Formula  System  Theory  Remark  Number of contacts from film Hf to electrode Ti, normalized by interface area [per nm²]  Shortest Hf(film)–Ti(electrode) distance [Å]  Mean contact distance between the film's hafnium and the electrode's titanium atoms [Å]
a shorted capacitor of polar (Pca21) Hf0.5Zr0.5O2 (001) on Ti-ended TiN(111) and under Ir(111)  8 cation planes thick, ordered alloy, rock-salt TiN and fcc Ir strained to fit the film, abrupt single-domain model, polarization counted from cubic fluorite, polarized toward the top interface, at the interface that the polarization points away from  r²SCAN+rVV10  not checked against measurements; the top electrode is strained by up to 6.9%  13.9  2.99  3.49